DFT results

When Cd4S3SnTe2 (11-20) (R3m) (slab thickness = 8.3 Å) is calculated with r²SCAN+SOC (remark: doubtful: it includes the strain energy of another functional's geometry), the specific surface energy is 0.14 J m-2.
When a neutral v_H center (6-fold site) in CdCs3H5 (I4/mcm) (36-atom cell, chemical potentials of the pure elements) is calculated with PBEsol, the ΔE_f is 0.91 eV.